Calculated properties

DFT (PBEsol) run on lead arsenide (Pb₅As) in R32, #155 finished: ρ = 11.05 g/cm³, ⟨dNN⟩ = 3.372 Å, cell parameter a = 5.878 Å, unit-cell parameter c = 16.74 Å, average of the 12 shortest interatomic distances from the As site = 3.394 Å
r2SCAN meta-GGA run on SnPt₂S₂Te₃Se, 2D sheet, uniaxial strain of +2.4% parallel to the shortest primitive vector finished: lateral strain ε_lat (in-plane) = -0.536 %
DFT (PBE) run on L12 YAl₃ finished: average volume per atom = 19.3 Å^3/atom
DFT (PBE) run on Ti2NbN3 in P-3m1, +2.4% biaxial strain in the (0001) plane finished: average DOS within approximately ±0.2 eV of the Fermi level = 0.487 states/eV per atom, average in-plane stress (tensile positive) = 10.31 GPa
r2SCAN+rVV10 run on HfPbSi4N8 in Pm (remark: doubtful) finished: hole effective mass (harmonic mean over directions) = 1.461 m0
AM05 run on Zn3STe2 in C222 finished: hole effective mass (harmonic mean over directions) = 0.236 m0
SevenNet-l3i5 (machine-learned potential) run on ordered Sn₀.₂Si₀.₈C in P3m1, #156 finished: Voigt–Reuss–Hill shear modulus = 109.7 GPa, E_VRH = 277.9 GPa, C11 = 368.3 GPa, C12 = 149.8 GPa, C13 = 87.35 GPa, C33 = 404.0 GPa
r2SCAN meta-GGA run on Mg3ZnTe4 in Cmmm, +3% uniaxial strain along [001] finished: distance from Te to its farthest first-shell neighbor = 3.133 Å, average Poisson strain = -0.559 %
r2SCAN meta-GGA run on intermetallic Ca₃Pb in Pm-3m, #221, -2% (110) biaxial strain (remark: doubtful: the average over energy may be far from the value at the Fermi level itself, and can even change the other way) finished: average DOS within approximately ±0.2 eV of the Fermi level = 0.258 states/eV per atom, mean carrier speed at the Fermi energy = 1.755 10⁵ m/s
DFT (PBEsol) run on Cd₂SbCl in P3m1, #156 finished: average volume per atom = 28.7 Å^3/atom
DFT (PBE) run on barium lanthanum nickel oxide (Ba₂LaNi₃O₇) in Pmmm, #47 finished: net magnetic moment μ = 0.17 μ_B/atom
DFT-LDA run on P2O3 in Fd-3m finished: Hill-averaged Poisson ratio = 0.198, longitudinal wave velocity of the polycrystalline aggregate = 3.014 km s⁻¹, transverse sound velocity vt of the polycrystalline aggregate = 1.850 km s⁻¹, Debye temperature from elastic constants = 245.2 K
WC run on CsCl-type RuSi in Pm-3m, -3% uniaxial strain along [001] (remark: doubtful) finished: average DOS within approximately ±0.2 eV of the Fermi level = 0.122 states/eV per atom
PBE+D3(BJ) run on Sn₂PtS₅Se in Cm, #8 finished: average volume per atom = 21.5 Å^3/atom
DFT (PBE) run on Al₂SbBi in P-4m2, #115 finished: average volume per atom = 31.8 Å^3/atom
DFT (PBEsol) run on Hf2ZrTiO8 in P2, +1% biaxial strain in the (001) plane finished: cell parameter a = 5.605 Å, unit-cell parameter b = 5.611 Å, unit-cell parameter c = 5.812 Å, ρ = 6.464 g/cm³, ⟨dNN⟩ = 2.010 Å, minimum distance from Ti to its nearest neighbors = 1.972 Å